BaCuSe2 [P21/c] by r²SCAN+rVV10 → formation energy per atom -1.2 eV per atom